| Formula | Space group | Case | Method | Remark | Result |
|---|---|---|---|---|---|
| reaction Al(hfac)Cl* → Al(hfac)* + Cl* on Al/Cu-terminated θ-CuAl2(101) | - | hfac: hexafluoroacetylacetonate | harmonic transition-state theory on optB88-vdW//rev-vdW-DF2 | the same calculation in rev-vdW-DF2 missed its lab check on barriers | 200 °C forward rate constant, log10(k/s⁻¹) 6.5; 300 °C forward rate constant, log10(k/s⁻¹) 7.6; 400 °C forward rate constant, log10(k/s⁻¹) 8.4; log10 of the site-normalized backward rate constant in s⁻¹ at unit coverages, 300 °C 11.6 |
| aqueous oxidation of the Ge-Si bond of Ge(OH)-Si at a corner of a ten-atom cage cut from silicon and capped with H, as on a (111) face, with Si elsewhere (a cluster model of SiGe) by HO2⁻ | - | 3 further explicit waters, etchant at 1 mol/L, multistep oxidation | PBE0-D3(BJ)/SMD//B3LYP-D4 | this method missed its lab check; ωB97M-V's barriers for Ge and SiGe are far above those from measured etch rates | Gibbs energy of activation at 25 °C taken as the largest increase from the reactants or any preceding minimum 29.0 kJ mol⁻¹; log10 of the reaction rate per bond in 1/s from the Eyring equation at 25 °C with 1 M etchant 7.7 |
| clean NiAl(110) slab | - | F atom (bonded to 2 Al of the surface) of reacted ClF3 (split into Cl (on Al and Ni) and 3 × F (on Al)), coverage 1.08 per nm² | RPBE ΔSCF on r2SCAN+rVV10 geometries | not checked against measurements; other products may be lower | ΔE_B(F 1s) + Φ(adsorbate-free surface), relative to the average over 3 F bonded to Cl in gaseous ClF₃ -3.13 eV |
| monoclinic zirconium oxide | P2₁/c, monoclinic | C_O–Hf_Zr center, charge +3, spin 1/2, on the O site with 3 Zr at a mean 2.09 Å, about C1 symmetry, nucleus: Zr with 6 O at 2.06 to 2.21 Å and 1 C at 2.33 Å, 2.33 Å from the atom with the most spin | PBEsol on HSE06 geometries | the isotropic part lacks core polarization | axial hyperfine parameter b of ⁹¹Zr (defined by A∥ = a + 2b) -11.3 MHz |
| perovskite BaZrO₃ with 1 Mg_Zr and 2 Nb_Zr substitutions in 8 formula units | - | lowest arrangement found, stress-free, space group P4/m, pseudocubic axes a ≤ b ≤ c | DFT-LDA | not checked against measurements | lattice constant a 4.105 Å; unit cell parameter b 4.105 Å; unit cell parameter c 4.112 Å; volume per formula unit 69.28 Å³; average M–X–M angle between connected octahedra 174.2 degrees |
| AlN(10-10), with one NH2 on each top Al and one H on each top N | - | reaction N-AlH2(NEtMe2)* + NH3 → N-AlH(NH2)(NEtMe2)* + H2 (co-reactant's ligand exchange; following N-H* + AlH3(NEtMe2) → N-AlH2(NEtMe2)* + H2; the grafted Al is bonded to one N and two NH2 of the surface), 0.93 nm² cell | r2SCAN+rVV10 | a ligand had already left the adsorbed group, unlike in the equation; the reference surface relaxed to a lower form; the starting fragment isn't quite the equation's | vacuum-aligned highest occupied eigenvalue of the initial slab -5.25 eV; energy of the slab's lowest unoccupied state relative to the vacuum level before reaction -1.16 eV; highest occupied level of the slab relative to the vacuum level after the reaction and removal of any gaseous product -5.04 eV; slab LUMO energy relative to vacuum after the reaction step (any gaseous product removed) -0.98 eV |
| the reaction HfF* + H* → Hf* + HF* on Si-terminated HfSi(210) (axes b < c < a) | - | - | rev-vdW-DF2 | - | length of the breaking Hf-F bond in the transition state 2.95 Å; d(F–H) at the transition state for the incipient bond 0.99 Å; imaginary frequency of the transition state (magnitude, rigid slab) 47 cm-1; net Bader charge of the adsorbate at the transition state 0.38 e; ZPE(TS) − ZPE(reactant state) 0.04 eV |
| amorphous Ga-Zn-O with Ga:Zn = 1:5 | - | O atom (bonded to 4 Zn; to 3 Zn without the defect; 3.62 Å from the defect) at interstitial H (charge -1; as a hydroxyl; nearest metals Zn at 2.4 Å, Zn at 2.6 Å, Zn at 2.7 Å, Zn at 2.7 Å and Zn at 2.7 Å) | HSE06 on r2SCAN geometries | such values missed their lab check; a learned potential made the glass; metals trap two of the electrons, and in HSE06 such forms are almost never as stable as charge +1; includes a lasting rearrangement of the glass | ¹⁷O quadrupole coupling C_Q (eQV_zz/h) 1.74 MHz |
| amorphous In-Ga-Zn oxide (In:Ga:Zn = 1:1:2) | - | Zn atom (neighbours O at 1.95, 2.00 and 2.00 Å; H at 1.68 Å; nearest metal In at 3.03 Å; 1.68 Å from the defect) at an O vacancy holding two H (charge 0; as two H on metals; the missing O was bonded to 2 In and 2 Zn; nearest metals Zn at 1.8 Å, In at 2.2 Å, In at 2.4 Å, Zn at 2.6 Å and Ga at 3.3 Å) | HSE06 ΔSCF on r2SCAN geometries | not checked against measurements; a learned potential made the glass | Zn 2p BE shift vs. mean Zn BE of the defect-free film 0.25 eV |
| bare InP(110) | - | O atom (bonded to H and C; donating an H bond to O) of intact adsorbed hexafluoroacetylacetone (enol), coverage 0.68 per nm² | r2SCAN ΔSCF on r2SCAN+rVV10 geometries | not checked against measurements | O 1s XPS chemical shift vs. O bonded to H and C in gaseous hexafluoroacetylacetone -3.21 eV; initial-state part of the O 1s shift (relative to O bonded to H and C in gaseous Hhfac) -1.54 eV; final-state (screening) part of the O 1s shift (relative to O bonded to H and C in gaseous Hhfac) -1.67 eV |
| pristine iridium (111) substrate | - | C atom (bonded to 3 H and N; one of 8 alike) of intact adsorbed Hf(NMe2)4, coverage 0.98 per nm² | PBEsol ΔSCF on r2SCAN+rVV10 geometries | not checked against measurements | core-level C 1s binding-energy shift (relative to C bonded to 3 H and N in gaseous Hf(NMe2)4, a mean over 8 such atoms, after adding the adsorbate-free surface's work function) -0.65 eV |
| amorphous Ga-Zn-O with Ga:Zn = 1:2 | - | O vacancy holding one H (charge 0; as H on metal; the missing O was bonded to 1 Ga and 3 Zn; nearest metals Zn at 1.7 Å, Zn at 2.0 Å, Zn at 2.1 Å, Ga at 2.2 Å and Zn at 3.3 Å) | LAK on r2SCAN geometries | not checked against measurements; a learned potential made the glass; this form is never the stable one in HSE06 | second-moment width √M_2 of the full In, Ga and H ESR hyperfine envelope 23.4 mT; residual In, Ga and H hyperfine-induced ESR width without the dominant nucleus (SD of the full spectrum about its centre) 2.4 mT; fractional spin participation ratio in a supercell of approximately 160 atoms 0.073 |
| 4H-carborundum | - | As_Si–Cl_C center, 4H polytype, charge -1, spin 1/2, on the hexagonal site of C and the hexagonal site of Si, about C1 symmetry, nucleus: Si with 4 C at 1.88 to 1.89 Å, 2.67 Å from the atom with the most spin | HSE06 hybrid DFT | the isotropic part lacks core polarization | ²⁹Si isotropic hf coupling (A_xx + A_yy + A_zz)/3 -27.3 MHz; b(²⁹Si) (A∥ = a + 2b) -1.37 MHz |
| hexagonal La2O3 | P-3m1 | Zr on La's site next to a vacancy of O, charge +1, on the O site with 6 La at 2.73 Å | r2SCAN meta-GGA | such values missed their lab check, which had only other elements | ΔE_B(La 3d) w.r.t. perfect bulk (initial-state approx., 1 atom, 4.3 Å from defect center) -0.03 eV; ΔE_B(La 3d) w.r.t. perfect bulk (initial-state approx., 1 atom, 4.9 Å from defect center) 0.25 eV |
| CH₃NH₂* → CH₃* + NH₂* on Si/Ti-terminated Ti₅Si₃(0001) | - | - | harmonic transition-state theory on rev-vdW-DF2 | this method missed its lab check on barriers; the program warned about an electronic state | 200 °C forward rate constant, log10(k/s⁻¹) 1.4; 300 °C forward rate constant, log10(k/s⁻¹) 3.3; 400 °C forward rate constant, log10(k/s⁻¹) 4.7; log10 of the site-normalized backward rate constant in s⁻¹ at unit coverages, 300 °C -14.5; reactive sticking coefficient at 300 °C (log10) -1.4 |
| hexagonal gallium mononitride | - | Mn_Ga–S_N center, charge 0, spin 5/2, about Cs symmetry, nucleus: S with 3 Ga at 2.23 to 2.25 Å and 1 Mn at 2.33 Å, part of the defect, 2.33 Å from the atom with the most spin | PBEsol on HSE06 geometries | the isotropic part lacks core polarization | isotropic component of the sulfur-33 hyperfine interaction 6.83 MHz; b(³³S) [A∥ = a + 2b] 0.91 MHz |